Within optB88-vdW//rev-vdW-DF2, SiICH$_3$ adsorbed on Si-terminated ZrSi$_2$(021) (axes c < a < b) (remark: the same calculation in rev-vdW-DF2 missed its lab check) is found to have a formation energy relative to CH$_4$(g), SiH$_4$(g), HI(g) and H$_2$(g) of -1.53 eV.
The etch step (*N)2(*NH)SiF + HF(g) → (*N)(*NH)SiF2 + *NH (HF breaking the Si-N back bond (to *N)) on β-Si$_3$N$_4$(0001) at surface densities of 6.0 F nm⁻² and 6.0 NH nm⁻² (simulation box with 1.50 nm² in-plane area) was studied in transition-state theory on RPBE//r2SCAN+rVV10 (remark: r2SCAN+rVV10 missed its lab check on barriers), where its log10 reaction rate (s⁻¹ per free site, from gas, 1 Torr, 25 °C) equals -20.5, its log10 reaction rate (s⁻¹ per free site, from gas, 1 Torr, 250 °C) equals -10.8 and its log10 reaction rate (s⁻¹ per free site, from gas, 1 Torr, 600 °C) equals -5.6.
Within LAK on r2SCAN geometries, an O atom (bonded to 1 In and 2 Ga; 1.92 Å from the defect) at interstitial H (charge -1; as a hydroxyl; nearest metals Ga at 2.3 Å, Ga at 2.4 Å, In at 2.5 Å, Ga at 2.6 Å and In at 2.9 Å) in amorphous In-Ga-Zn oxide (In:Ga:Zn = 1:2:1) (remark: such values missed their lab check; a learned potential made the glass; metals trap two of the electrons, and in HSE06 such forms are almost never as stable as charge +1; includes a lasting rearrangement of the glass) is found to have a nuclear quadrupole coupling constant C_Q of ¹⁷O of 5.02 MHz.
Within optB86b-vdW on r2SCAN geometries, potassium diffusion by exchange with a vacancy in hafnium boride (HfB$_2$) (space group #191) (substituting for Hf, as a complex with a vacant Hf site) (remark: the same calculation in r2SCAN missed its lab check; may not be converged with the cell's size) is found to have a diffusion activation energy at constant vacancy concentration of 5.85 eV.
BN (space group #194) (layered hexagonal, shear on the (10-10) plane toward [-12-10], all other stress components held at zero) was studied in r2SCAN+rVV10, where its linear-elastic shear modulus equals 364 GPa.
An O atom (neighbours Ga at 1.91 Å (which has 4 O), Ga at 2.02 Å (5 O), Zn at 2.24 Å (4 O), In at 2.26 Å (6 O); 2.18 Å from the defect) at an O vacancy holding one H (charge +1; as H on metal; the missing O was bonded to 2 Ga and 2 Zn; nearest metals Zn at 1.7 Å, Ga at 1.9 Å, Ga at 2.3 Å, Zn at 2.4 Å and Ga at 3.4 Å) in amorphous oxide with a metal composition of In:Ga:Zn = 1:3:2 was studied in HSE06 ΔSCF on r2SCAN geometries (remark: not checked against measurements; a learned potential made the glass; without the cell's charged background, about 0.2 eV higher per unit of positive charge), where its O 1s chemical shift in binding energy, referenced to the average of all O sites in the defect-free film equals -0.22 eV.
CdS:Ga (wurtzite, P6₃mc) with Ga replacing 2.78% of the Cd atoms (5.5×10²⁰ cm⁻³) (neutral dopant repeated periodically, cell clamped at the dopant-free r2SCAN+rVV10 lattice, SO coupling ignored) was studied in HSE06 on r2SCAN geometries (remark: not checked against measurements), where its dopant-induced VB edge shift (host-core reference) equals -0.038 eV, its unfolded weight at the valence band edge E$_v$ equals 94 %, its Ga-projected weight of the valence-band edge equals 0.1 %, its conduction-band shift ΔE$_c$ relative to the undoped crystal, aligned at the host cores equals -0.159 eV, its spectral weight retained by the conduction band edge equals 96 % and its Ga share of the CB edge equals 3.6 %.
Sc on Ge's site in rutile GeO2 (space group P42/mnm) (charge 0, spin 1/2, about Cs symmetry, nucleus: Sc with 6 O at 1.96 to 2.16 Å, part of the defect, 2.16 Å from the atom with the most spin) was studied in DD-PBE0 on HSE06 geometries (remark: not checked against measurements), where its e²qQ/h of ⁴⁵Sc equals -23.7 MHz.
A defect pair of aluminum-site hafnium and aluminum-site silicon in θ-Al$_2$O$_3$ (space group #12) (charge -1, spin 1/2, on the Al site with 4 O at a mean 1.77 Å and the Al site with 6 O at a mean 1.93 Å, about Cs symmetry, nucleus: O with 2 Al at 1.76 to 1.78 Å and 1 Hf at 2.04 Å, 2.04 Å from the atom with the most spin, mean of 2 alike) was studied in HSE06 hybrid DFT, where its smallest-magnitude principal value of the ¹⁷O hyperfine tensor equals -21.7 MHz, its oxygen-17 hyperfine interaction tensor eigenvalue with the middle absolute value equals -21.8 MHz, its ¹⁷O A-tensor eigenvalue of largest magnitude equals -44.7 MHz and its core correction A$_{1c}$ to the ¹⁷O Fermi-contact hyperfine coupling equals 4.92 MHz.
Within r2SCAN+rVV10 on rescaled rev-vdW-DF2 geometries, atomic oxygen adsorbed on the Ni–Si-terminated (010) surface of NiSi (b < a < c setting, O coverage 1.7 nm⁻², lowest-energy site) (remark: the same calculation in rev-vdW-DF2 missed its lab check on pure metals) is found to have an O adsorption energy E$_{ads}$ referenced to gas-phase H$_2$O minus H$_2$ (negative values are exothermic) of -1.27 eV.
Within HSE06 hybrid DFT, Mg on Zn's site next to Sn on Zn's site in wurtzite ZnO (space group P63mc) (charge +1, spin 1/2, about Cs symmetry, nucleus: Zn with 4 O at 1.94 to 2.04 Å, 3.31 Å from the atom with the most spin, mean of 2 alike) (remark: probably depends on the cell's size; the isotropic part lacks core polarization) is found to have an isotropic hyperfine coupling constant of ⁶⁷Zn of 18.3 MHz and a b(⁶⁷Zn) (hyperfine convention A∥ = a + 2b) of 0.26 MHz.
A Zn atom (bonded to 4 O; 2.72 Å from the defect) at an O vacancy (charge +2; the missing O was bonded to 2 Ga and 2 Zn; nearest metals Zn at 2.1 Å, Ga at 2.5 Å, Ga at 2.6 Å, Ga at 2.6 Å and Zn at 2.7 Å) in amorphous Ga-Zn mixed oxide with a molar Ga-to-Zn ratio of 1:2 was studied in r2SCAN meta-GGA (remark: such values missed their lab check; a learned potential made the glass), where its QCC C_Q for Zn-67 equals 40.1 MHz and its EFG tensor asymmetry equals 0.19.